r2SCAN meta-GGA gives InGa2Al3Sb6 (#146) a formation energy of -0.23 eV per atom.
DFT (PBEsol) gives Co4PtNi3 (C2/m) (-2.25% biaxial strain in the (100) plane) a longest distance from Pt to its first shell of neighbours of 2.572 Å and a strain normal to the (100) plane of 1.412 %.
r2SCAN meta-GGA predicts that Au3Al (#71) (remark: doubtful: two programs disagree under PBEsol) has a lattice constant b of 4.275 Å.
HSE06 hybrid DFT predicts that MoP2 (#12) (uniaxial strain ε = -2.4% along [001]) has a volume of 14.1 Å³ per atom.
DFT (PBEsol) gives Mo2Co5Rh (#38) (biaxially strained by +1% in the (010) plane) a longest distance from Mo to its first shell of neighbours of 2.660 Å and a strain normal to the (010) plane of -0.715 %.
TPSS predicts that Ga3Al3N5P (#25) (uniaxial strain ε = -1.5% along [010]) has a density of states within about 0.4 eV of the Fermi level of 0.045 states/eV per atom.
r2SCAN meta-GGA gives ordered TiGa0.5Al1.5 (#166) a density of 4.368 g/cm³, a mean distance to the nearest neighbour of 2.686 Å, a lattice constant a of 5.120 Å, a lattice constant c of 12.38 Å and a mean distance from the Ti site to its 16 nearest neighbours of 3.022 Å.
MACE-MPA-0 (machine-learned potential) predicts that Ni4SiGe3 (Pm) (+3% biaxial strain in the (010) plane) has an energy relative to the unstrained cell of 8.190 meV/atom and a mean in-plane stress, positive in tension of 3.291 GPa.
MS-PBEl predicts that HfAlGa2 (#123) has a volume of 16.8 Å³ per atom.
HSE06 hybrid DFT predicts that Zr6RuSe (#2) has a formation energy of -0.39 eV per atom.
vdW-DF-C09 predicts that Hf2VS4Se2 (#8) has a density of states within about 0.2 eV of the Fermi level of 0.476 states/eV per atom, a spin polarisation near the Fermi level of 87.00 % and a largest spin moment on one atom of 1.183 μB.
r2SCAN+D3(BJ) gives C20H17ClN2O4 (#1) (at 3 GPa) (remark: doubtful) a mean electron effective mass of 5.32 electron masses.
MS0 predicts that PtIr5Al6 (Cmmm) has a density of states within about 0.4 eV of the Fermi level of 0.247 states/eV per atom.
mBEEF gives PbCdF4 (#123) (at 15 GPa) a hole mass (harmonic mean over directions) of 2.237 m_e.
r2SCAN meta-GGA predicts that Mg2Y3In (P-3m1) has a formation energy of -0.34 eV per atom.
optB86b-vdW+U+SOC gives C10H2CuF12O4 (#2) (at 4 GPa) a largest spin moment on one atom of 0.653 μB and a largest orbital moment on one atom, in size of 0.035 μB.